Computed values

FeCo3Pd2 [P-3m1], (10-10) surface, 9.1 Å film | HSE06 | calculated band gap: 0.0 eV
2H-tantalum diselenide [P6₃/mmc], Al at the Ta position, sublattice concentration 1/8 | r2SCAN (remark: doubtful: the cells may differ in a second way, such as a distortion that only some of them made, so their differences needn't come from the stated change) | density of states within about 0.4 eV of the Fermi level: 0.468 states/eV per atom